We ran r²SCAN with spin–orbit coupling on holes in GaRhF6 (R-3) (remark: The holes are so heavy that they may hop rather than move in bands, which the calculation assumes) and found that its absolute Seebeck coefficient S(T = 900 K) at doping level N = 1e+18 cm⁻³ is 896 μV/K, its absolute Seebeck coefficient S(T = 900 K) at doping level N = 1e+19 cm⁻³ is 698 μV/K, its absolute Seebeck coefficient S(T = 900 K) at doping level N = 1e+20 cm⁻³ is 499 μV/K and its absolute Seebeck coefficient S(T = 900 K) at doping level N = 1e+21 cm⁻³ is 300 μV/K.
We ran r2SCAN on NiAs-type barium oxide and found that its 1D u_rms(Ba) at 0 K is 0.037 Å and its 1D u_rms(O) at 0 K is 0.070 Å.
When stannite-type copper zinc silicon sulfide is calculated with r2SCAN, the average on-site force constant of Cu is 70 N/m, the average on-site force constant of Zn is 99 N/m, the average on-site force constant of Si is 275 N/m and the average on-site force constant of S is 177 N/m.
When conduction electrons in AgZn2InS4 (No. 121) is calculated with r²SCAN with spin–orbit coupling, the absolute Seebeck coefficient S(T = 900 K) at doping level N = 1e+18 cm⁻³ is -420 μV/K, the absolute Seebeck coefficient S(T = 900 K) at doping level N = 1e+19 cm⁻³ is -229 μV/K and the absolute Seebeck coefficient S(T = 900 K) at doping level N = 1e+20 cm⁻³ is -85 μV/K.
When Na2MnCr2Se6 (No. 12) is calculated with r2SCAN, the average phonon frequency of the Na atoms is 141 cm⁻¹, the average phonon frequency of the Mn atoms is 215 cm⁻¹, the average phonon frequency of the Cr atoms is 220 cm⁻¹ and the average phonon frequency of the Se atoms is 145 cm⁻¹.
When Sr3BN3 (No. 123) is calculated with HSE06, the ε∞ is 4.71, the n is 2.17, the n_max − n_min is 0.418, the below-gap reflectance is 0.136 and the electronic polarisability is 16.2 Å³ per formula unit.
When conduction electrons in sodium indium tungstate (No. 13) is calculated with r²SCAN with spin–orbit coupling (remark: The electrons are so heavy that they may hop rather than move in bands, which the calculation assumes), the absolute Seebeck coefficient S(T = 600 K) at doping level N = 1e+18 cm⁻³ is -812 μV/K, the absolute Seebeck coefficient S(T = 600 K) at doping level N = 1e+19 cm⁻³ is -614 μV/K, the absolute Seebeck coefficient S(T = 600 K) at doping level N = 1e+20 cm⁻³ is -415 μV/K and the absolute Seebeck coefficient S(T = 600 K) at doping level N = 1e+21 cm⁻³ is -213 μV/K.
When holes in AgCu2TaSe4 (P-42m) is calculated with HSE06 with spin–orbit coupling, the absolute Seebeck coefficient S(T = 600 K) at doping level N = 1e+18 cm⁻³ is 630 μV/K, the absolute Seebeck coefficient S(T = 600 K) at doping level N = 1e+19 cm⁻³ is 433 μV/K, the absolute Seebeck coefficient S(T = 600 K) at doping level N = 1e+20 cm⁻³ is 245 μV/K and the absolute Seebeck coefficient S(T = 600 K) at doping level N = 1e+21 cm⁻³ is 96 μV/K.